compound & symmetry & system & functional & computed highest occupied to lowest unoccupied eigenvalue gap [eV] & net magnetic moment of the simulation cell (spin only) [μ_B] & largest on-site spin moment [μ_B] \\
\hline
K$_{3}$VO$_{8}$ & I$\bar{4}$2m & Ti incorporated on the vanadium sublattice, 1/4 substitution & HSE06 & 0.588 & 1 & 0.129 \\